Simulation summary

r²SCAN run on Rb3ScNb2O8 in P-3m1 finished: electron effective mass for density of states calculations = 2.0 m0, NC (300 K) = 7.3e+19 per cm³, energy separation between the two lowest conduction bands = 0.00 eV, hole eff. mass = 3.2 m0, valence-band density-of-states effective mass = 8.2 m0, VB effective density of states at room temperature = 5.9e+20 per cm³
r²SCAN run on HfReSi in P-62m, hexagonal finished: interband imaginary permittivity ε″ at 0.5 eV = 29, interband imaginary permittivity ε″ at 0.75 eV = 11, interband imaginary permittivity ε″ at 1 eV = 11, interband imaginary permittivity ε″ at 1.25 eV = 11, interband imaginary permittivity ε″ at 1.5 eV = 12, interband imaginary permittivity ε″ at 2 eV = 17
r²SCAN run on Ca2Ga12Pt in P4/mmm, tetragonal finished: L* = 82, colour parameter a* = -2, CIELAB b* = -1, CIELAB chroma = 2
r²SCAN run on Ag2Ba8Pt in C2/m, monoclinic finished: computed energy gap = 0.00 eV
r2SCAN+rVV10 run on AuAs3Te4 in I4/mmm finished: hyperbolic window width = 0.00 eV, average imaginary part of the interband relative permittivity (800–2500 nm) = 58
r²SCAN run on Sr2Ga3Al4Sn in P-4m2 finished: free-carrier plasma frequency = 4.56 eV, r.m.s. Fermi speed = 9.03 ×10⁵ m/s, ρλ = 24.4 ×10⁻¹⁶ Ω m², lowest Drude plasma frequency = 1.67 eV, maximum Drude plasma frequency = 5.46 eV, electrical resistivity times electron mean free path (ρ·λ) for transport along the best axis = 17.6 ×10⁻¹⁶ Ω m²
r²SCAN run on PdSc2Si in Amm2, orthorhombic finished: orbital-resolved DOS at EF for Sc 3d (eV⁻¹ per Sc atom) = 0.58, orbital-resolved DOS at EF for Pd 4d (eV⁻¹ per Pd atom) = 0.096, orbital-resolved DOS at EF for Si 3p (eV⁻¹ per Si atom) = 0.29
r2SCAN+U run on FeO6Sr2Ti in P4/mmm, tetragonal finished: elastic shear modulus = 110 GPa, Young's modulus E = 274 GPa, Poisson's ratio (μ) = 0.24, density ρ = 5.32 g/cm3, bulk modulus B = 176 GPa, universal anisotropy index (5G_V/GR + KV/KR − 6) = 0.02